Computed values

We ran PET-OMAD-S+D3(BJ) (machine-learned potential) on AuCuCs₂Br₆ (I4/mmm) and found that its softest optical mode frequency at q = 0 (negative if unstable) is 36.44 cm^-1.
When AlCu₄Ni₂ (R3m) is calculated with EAM (force field), the softest optical mode frequency at q = 0 (negative if unstable) is 38.12 cm^-1.
We ran SevenNet-l3i5 (machine-learned potential) on PdSr₂Ba₆ (Fm3̄m) and found that its softest optical mode frequency at q = 0 (negative if unstable) is 40.37 cm^-1.
When NiMoB₂ (Pnma) is calculated with PBEsol, the softest optical mode frequency at q = 0 (negative if unstable) is 119.9 cm^-1.
We ran MACE-MPA-0 (machine-learned potential) on BiIn₂O₅ (C2/c) and found that its softest optical mode frequency at q = 0 (negative if unstable) is 74.40 cm^-1.
When ZrIn2Al (I4/mmm) is calculated with PET-OMat-S (machine-learned potential), the softest optical mode frequency at q = 0 (negative if unstable) is 91.28 cm^-1.
When Ti4SnC2P (P-6m2) is calculated with PET-OMat-S (machine-learned potential), the softest optical mode frequency at q = 0 (negative if unstable) is 99.00 cm^-1.
We ran PET-OMat-S (machine-learned potential) on WPd4 (I4/m) and found that its softest optical mode frequency at q = 0 (negative if unstable) is 116.4 cm^-1.
When BaTeI (Immm) is calculated with PBEsol, the softest optical mode frequency at q = 0 (negative if unstable) is 23.90 cm^-1.
We ran PET-MAD-S 1.6 (machine-learned potential) on GaAuCa (C2/m) and found that its softest optical mode frequency at q = 0 (negative if unstable) is 61.45 cm^-1.
When Co₄Fe (R3̄m) is calculated with SevenNet-l3i5 (machine-learned potential), the softest optical mode frequency at q = 0 (negative if unstable) is 141.1 cm^-1.
We ran PBEsol on ScIn3S6 (P21/m) and found that its softest optical mode frequency at q = 0 (negative if unstable) is 27.60 cm^-1.
We ran PBEsol on AlHf₂N MAX phase and found that its softest optical mode frequency at q = 0 (negative if unstable) is 58.62 cm^-1.
When ZnAg₂F₅ (Cmcm) is calculated with PBEsol, the softest optical mode frequency at q = 0 (negative if unstable) is 26.14 cm^-1.
When Ga2Al2AsSb3 (Cm) is calculated with PET-MAD-S 1.6 (machine-learned potential), the softest optical mode frequency at q = 0 (negative if unstable) is 48.64 cm^-1.
When Na₂RbCs₃As₂ (P3m1) is calculated with PBEsol, the softest optical mode frequency at q = 0 (negative if unstable) is 35.81 cm^-1.